First-principles data

ZrOsP (P31m, no. 157), As-for-P substitution (next to 6 Os and 3 Zr), 1/9 substitution by r²SCAN -> lattice constant a 6.424 Å, lattice constant c 3.905 Å, mean distance from the doped site to its 9 nearest neighbours 2.619 Å, change in volume per atom 0.972 %
Cd2SSe (Pmc21), (010) surface, 7.3 Å film by PBEsol+D3(BJ) (remark: doubtful: it includes the strain energy of another functional's geometry) -> surface energy 0.57 J/m2
SnGe3 (Fmm2), As substituting for Sn, 1 in 8 by AM05 (remark: doubtful) -> density of states within about 0.4 eV of the Fermi level 0.138 states/eV per atom
Ir3PtAg4 (P-6m2) by revPBE -> density of states within about 0.4 eV of the Fermi level 0.860 states/eV per atom, spin polarisation near the Fermi level -9.73 %, largest spin moment on one atom 0.341 μB